[rev-vdW-DF2] CH3CCH3* → CH3CCH2* + H* on Al/Cu-terminated η2-CuAl(001) (axes b < c < a): C-H separation at the saddle point for the dissociating bond = 1.48 angstrom, transition-state imaginary-mode wavenumber with immobile slab atoms, sign dropped = 866 cm⁻¹, net atomic Bader charges summed over the adsorbate in the transition state = -1.13 e, ΔZPE‡ (forward) = -0.17 eV
[rev-vdW-DF2] surface reaction CH3CH2CHC(a) → CH3CHCHC(a) + H(a) on the Si termination of hexagonal MoSi2(10-11): C-H separation at the saddle point for the dissociating bond = 1.72 angstrom, transition-state imaginary-mode wavenumber with immobile slab atoms, sign dropped = 897 cm⁻¹, net atomic Bader charges summed over the adsorbate in the transition state = -1.63 e, ΔZPE‡ (forward) = -0.23 eV
[rev-vdW-DF2] reaction MoCp(CO)2(NO)* → Mo(cyclo[CCHCHCHCH])(CO)2(NO)* + H* on Mo(321) precovered with 10.8 O per nm², surface cell area 1.67 nm² (remark: the barrier may be too high, as the path starts above the reactants' lowest state): C-H separation at the saddle point for the dissociating bond = 1.56 angstrom, transition-state imaginary-mode wavenumber with immobile slab atoms, sign dropped = 984 cm⁻¹, net atomic Bader charges summed over the adsorbate in the transition state = -3.21 e, ΔZPE‡ (forward) = -0.19 eV
[rev-vdW-DF2] reaction Ru(tmm)(CO)3* → Ru(CH2C(CH)CH2)(CO)3* + H* on Al-terminated RuAl(100) precovered with 14.9 Al per nm², 1.61 nm² cell, tmm: trimethylenemethane (remark: the surface itself rearranges; the layer is metastable; a lower path, on which other bonds change too, may exist): C-H separation at the saddle point for the dissociating bond = 1.58 angstrom, transition-state imaginary-mode wavenumber with immobile slab atoms, sign dropped = 954 cm⁻¹, net atomic Bader charges summed over the adsorbate in the transition state = -2.14 e, ΔZPE‡ (forward) = -0.15 eV
[rev-vdW-DF2] CH3CH2OH* → CH2CH2OH* + H* on Ir(111) precovered with 7.8 CO/nm², surface cell area 1.03 nm² (remark: the barrier may be too high, as the path starts above the reactants' lowest state; the layer rearranges into a higher form than its reference, and a lower one may exist): C-H separation at the saddle point for the dissociating bond = 1.50 angstrom, transition-state imaginary-mode wavenumber with immobile slab atoms, sign dropped = 827 cm⁻¹, net atomic Bader charges summed over the adsorbate in the transition state = 0.16 e, ΔZPE‡ (forward) = -0.12 eV
[rev-vdW-DF2] the reaction Rh(CH2CHCH2)(CO)2* → Rh(CH2CHCH)(CO)2* + H* on Al/Rh-terminated RhAl(110) precovered with 15.8 Rh per nm², 1.01 nm² cell: C-H separation at the saddle point for the dissociating bond = 1.56 angstrom, transition-state imaginary-mode wavenumber with immobile slab atoms, sign dropped = 752 cm⁻¹, net atomic Bader charges summed over the adsorbate in the transition state = -0.50 e, ΔZPE‡ (forward) = -0.20 eV
[rev-vdW-DF2] the reaction Ti(CH3)Cl3* → Ti(CH2)Cl3* + H* on Si-terminated C54-TiSi2(111) precovered with 10.3 Cl per nm², 1.36 nm² cell (remark: the layer has a lower arrangement that the search missed; the surface itself rearranges; counts from the reactant's rearranged layer; the top may be too high, as its layer is in a higher form than the reactant's; may include a further rebuilding of the surface): C-H separation at the saddle point for the dissociating bond = 1.54 angstrom, transition-state imaginary-mode wavenumber with immobile slab atoms, sign dropped = 1164 cm⁻¹, net atomic Bader charges summed over the adsorbate in the transition state = -0.61 e, ΔZPE‡ (forward) = -0.13 eV
[rev-vdW-DF2] elementary step Pt(CH2CHCH2)2* → Pt(CH2CHCH2)(CH2CHCH)* + H* on the Si-precovered (15.8 per nm²) Si-terminated PtSi(011) surface, axes b < a < c, surface cell area 1.58 nm² (remark: the surface itself rearranges; the layer rearranges into a higher form than its reference, and a lower one may exist; the search may have missed a lower arrangement of the layer): C-H separation at the saddle point for the dissociating bond = 1.75 angstrom, transition-state imaginary-mode wavenumber with immobile slab atoms, sign dropped = 685 cm⁻¹, net atomic Bader charges summed over the adsorbate in the transition state = -1.79 e, ΔZPE‡ (forward) = -0.16 eV
[rev-vdW-DF2] CH3CH2I* → CH2CH2I* + H* on Ru(0001) precovered with 2.9 PF3/nm², surface cell area 1.02 nm²: C-H separation at the saddle point for the dissociating bond = 1.54 angstrom, transition-state imaginary-mode wavenumber with immobile slab atoms, sign dropped = 1006 cm⁻¹, net atomic Bader charges summed over the adsorbate in the transition state = 0.08 e, ΔZPE‡ (forward) = -0.17 eV
[rev-vdW-DF2] reaction Co(acac)3* → Co(CH3C(O)CHC(CH2)O)(acac)2* + H* on Si-terminated CoSi2(111) precovered with 4.0 I per nm², 1.49 nm² cell, acac: acetylacetonate: C-H separation at the saddle point for the dissociating bond = 1.65 angstrom, transition-state imaginary-mode wavenumber with immobile slab atoms, sign dropped = 1143 cm⁻¹, net atomic Bader charges summed over the adsorbate in the transition state = -0.46 e, ΔZPE‡ (forward) = -0.18 eV